[PBE] CuO (space group P42/mmc), +1.2% uniaxial strain along [001]: density of states within about 0.2 eV of the Fermi level = 0.560 states/eV per atom, mean Fermi velocity = 2.959 10⁵ m/s, energy relative to the unstrained cell = 1.098 meV/atom, uniaxial stress, positive in tension = 2.661 GPa
[HSE06@PBE] InGa₅Te₅Se, 2D form, in-plane εxx = εyy = +0.75%: calculated band gap = 1.82 eV
[r²SCAN] ZrAgZnC₂ (space group I4̄m2), under an applied pressure of 1.5 GPa: volume = 18.6 Å³/atom
[r²SCAN] ReTe₂, 2D form: work function = 4.03 eV
[r²SCAN] LiAlO2 (space group P3m1): energy of formation = -2.75 eV/atom; vs observed: LiAlO2 (phase not stated): formation enthalpy -1188.7 kJ/mol (298 K)
[PBEsol] YAlPAs (space group R3m): volume = 26.5 Å³/atom
[LDA] eta2-AlCu, (001) in-plane biaxial strain of +2.4%: density of states within about 0.2 eV of the Fermi level = 0.216 states/eV per atom, energy relative to the unstrained cell = 12.43 meV/atom, mean in-plane stress, positive in tension = 6.007 GPa
[PET-OMat-S+D3(BJ) (machine-learned potential)] W₃MoS₂Se₆ (space group P3m1), uniaxially strained by -1.2% along [112̄0]: energy relative to the unstrained cell = 1.655 meV/atom, uniaxial stress, positive in tension = -2.312 GPa